Simulation summary

Crystal; System; Method; Remark; Result
an O vacancy near the interface of amorphous Al2O3 on amorphous InGaZnO4; 0.2 Å into the amorphous InGaZnO4 from interface 1, total charge 0, reaction: the O vacancy + H2 → 2 H on its cations; r2SCAN+rVV10; "one path at one site in one model; not checked against measurements"; "ΔE_IS vs. neutral site + H2(g) 0.25 eV; final-state energy relative to the isolated neutral site and gas-phase H2 0.74 eV"
amorphous InGaZnO4; "Ga atom (with a share of the trapped electrons; neighbours O at 1.84, 1.91 and 1.91 Å; nearest metal In at 2.64 Å; 1.71 Å from the defect) at an O vacancy holding one H (charge -1; as H on metal; the missing O was bonded to 1 In, 1 Ga and 1 Zn; nearest metals In at 1.6 Å, Ga at 1.7 Å, Zn at 2.5 Å, Zn at 2.7 Å and Ga at 3.7 Å)"; DFT (r2SCAN); "not checked against measurements; a learned potential made the glass; metals trap two of the electrons, and in HSE06 such forms are almost never as stable as charge +1; without the cell's charged background, about 0.2 eV higher per unit of positive charge; with the core hole its sign may differ"; "initial-state Ga 1s core-level binding energy shift relative to the Ga average in the defect-free film 0.35 eV; Ga 1s binding energy shift in the initial-state approximation, relative to the same atom without the defect 0.27 eV"
4H-SiC; copper-for-silicon substitution (Cu_Si), 4H polytype, charge -2, spin 1/2, on the hexagonal site of Si, about Cs symmetry, nucleus: Cu with 4 C at 2.01 to 2.05 Å, part of the defect and with the most spin; r2SCAN on HSE06 geometries; "transition-metal guests' couplings missed their lab check; much of the isotropic part may be the PAW potential's error; the orbital term is left out, and may be large"; isotropic ⁶³Cu HFCC -114 MHz
gas-phase dissociative electron attachment e⁻ + SiMe3(NHMe) → SiMe2(NHMe)⁻ + CH3; -; PBE0-D3(BJ)//ωB97X-D3(BJ); not checked against measurements; thermodynamic threshold (T = 0 K) 3.11 eV
EtOH adsorbed on TiN(111), with a full layer of O in the places of the next N; molecular adsorption, coverage 1.08 nm⁻²; RPA@PBEsol//r2SCAN+rVV10; "not checked against measurements; an idealized termination"; E_ads (negative for stable adsorption) -0.39 eV
clean (110) facet of W; "reaction HfCl4 → HfCl3* + Cl* at a full inhibitor layer of butyl(dimethylamino)dimethylsilane (bound by SiMe2(nBu)(NMe2) → SiC8H20N* + ½ H2; 2.0 per nm²), less one molecule per cell,, at a gas pressure of 10 Pa, in a 1.48 nm² simulation cell"; transition-state theory on optB88-vdW//r2SCAN+rVV10; "not checked against measurements; from a constrained structure, not a true saddle; the rate leaves out the wait in a deeper state, so may be far too fast; the top may be a constrained point on the way into the layer; with estimated vibrations"; log10[k(250 °C)/s⁻¹] for the adsorbed precursor state reacting 10.5
Cl/Si(100) at a coverage of 3.4 nm⁻² (substrate initially bare with p(2×2) buckled dimers); recoil ejection of Cl from the surface, outermost Cl atom with 1 Cl-Si bond to the surface, 5.085 eV recoil along the outward surface normal, 1.18 nm² cell, 0 K, single trajectory; r2SCAN molecular dynamics; -; "change in potential energy ΔU at t = 10.14 fs 0.93 eV; change in potential energy ΔU at t = 22.5 fs 2.12 eV; change in potential energy ΔU at t = 37.86 fs 3.13 eV; change in potential energy ΔU at t = 57.89 fs 3.85 eV; change in potential energy ΔU at t = 81.65 fs 4.09 eV"
a-SiO2; reaction Si-O + NH3 → Si-NH2 + H-O of one molecule with one Si-O bond, for one 1.63 Å Si–O bond chosen for its low-energy transition state, attacked Si coordinated by 4 O, leaving O by 2 Si, Si–O–Si angle 143°; r2SCAN on r2SCAN+rVV10 geometries; "barely checked against measurements; a learned potential made the glass; other bonds change too; probably about 0.2 eV too low, to judge by coupled cluster on molecules; includes the molecule's move from another atom, where it may react more easily"; E_act with respect to the molecule's most favorable state next to the bond 0.99 eV
hydroxylated monoclinic ZrO2(-111), with 4.5 bridging OH per nm²; "reaction O-[C6H11]* + Ru(EtCp)2 → O-Ru(EtCp)* + [C6H11]EtCp (Ru(EtCp)2 = bis(ethylcyclopentadienyl)ruthenium) at a full inhibitor layer of 3-hexyne (bound by hexyne + H* → C6H11*; 3.0 per nm²), less one molecule per cell,, 1.33 nm² cell"; r2SCAN+rVV10; "not checked against measurements; from a constrained structure, not a true saddle; the reference layer relaxed to a lower form"; "TS energy relative to separated reactants 2.60 eV; E_TS − E_IS, with the adsorbed state as initial state (IS) 3.40 eV"
Hf0.5Zr0.5O2 (polar orthorhombic, No. 29) doped with Y on 3.12% of cation sites and H on 1.56% of anion sites; cell and ions relaxed to zero stress, single Zr16Hf15YO63H SQS cell, single-domain state, 1 along the long axis, 3 along P measured from the fluorite phase; DFT (r2SCAN); not checked against measurements; "C11 364 GPa; C22 396 GPa; C33 390 GPa; C23 129 GPa; C13 107 GPa; C12 140 GPa"
isolated neutral Co–La atom pair; lowest-energy electronic state found; scalar-relativistic r2SCAN; -; "energy of the HOMO with the atoms 1.3 Å apart -3.21 eV; energy of the HOMO with the atoms 1.4 Å apart -3.21 eV; energy of the HOMO with the atoms 1.5 Å apart -3.22 eV; energy of the HOMO with the atoms 1.6 Å apart -3.26 eV; energy of the HOMO with the atoms 1.8 Å apart -3.39 eV; energy of the HOMO with the atoms 2 Å apart -3.57 eV"
W vacancy in freestanding monolayer 2H-WSe2; -; hybrid DFT (HSE06); such values missed their lab check; "(0/1+) charge transition level above the VBM 0.13 eV; (0/1+) charge transition level below the CBM 1.95 eV; vacuum-referenced (+1/0) charge transition level -5.35 eV; (1-/0) charge transition level above the VBM 1.10 eV; (1-/0) charge transition level below the CBM 0.97 eV; vacuum-referenced (0/-1) charge transition level -4.37 eV"
gas-phase reaction CoCl2(NHMe2) → CoCl2 + HNMe2; -; ωB97M-V//PBE0-D3(BJ); this method missed its lab check; "bond dissociation energy at 298 K (as an enthalpy) 119.9 kJ mol⁻¹; Gibbs free energy of reaction at 298 K and 1 bar 78 kJ mol⁻¹; Gibbs free energy of reaction at 500 K and 1 bar 49 kJ mol⁻¹; Gibbs free energy of reaction at 700 K and 1 bar 19 kJ mol⁻¹"
CCHCHC(CC)CC(ads) on Ru(10-11); -; r2SCAN+rVV10//rev-vdW-DF2; the same calculation in rev-vdW-DF2 missed its lab check; energy of formation from CH4(g) and H2(g) 9.15 eV
NH2/NH-terminated amorphous Si3N4 (4.3 NH2/nm², 4.3 NH/nm²); "reaction [C7H5O2]* + MoCl5 → Cl* + [C7H5O2]MoCl4 at a full inhibitor layer of benzoic acid (bound by PhCOOH + NH2* → C7H5O2* + NH3; 4.3 per nm²), 1.16 nm² surface unit cell"; optB88-vdW//r2SCAN+rVV10; "not checked against measurements; from a constrained structure, not a true saddle; its edge-sharing tetrahedra may be unusually reactive; one patch of a glass that a learned potential made; the slab has a lower form"; "TS energy relative to separated reactants 3.46 eV; E_TS − E_IS, with the adsorbed state as initial state (IS) 4.28 eV"
initially bare monoclinic HfO2(-111), then modified (O replaced by 2 F: 0.8 per nm²); recoil ejection of HfF from the surface, kick along the outward normal to the group HfF as a whole with ligands that it shared with its neighbours, which has 5 Hf-O, 1 Hf-F and 1 F-Hf bonds to the surface and whose Hf lies 1.23 Å below the highest atom, 1.31 nm² cell at 0 K, one trajectory after a recoil of 19.28 eV; r2SCAN molecular dynamics; may be off, as the trajectory didn't conserve energy well; "outward normal displacement Δz of HfF at 13.57 fs 0.580 Å; outward normal displacement Δz of HfF at 24.88 fs 1.01 Å; outward normal displacement Δz of HfF at 39.9 fs 1.53 Å; outward normal displacement Δz of HfF at 56.87 fs 2.02 Å; outward normal displacement Δz of HfF at 79.72 fs 2.53 Å; outward normal displacement Δz of HfF at 109.13 fs 3.01 Å"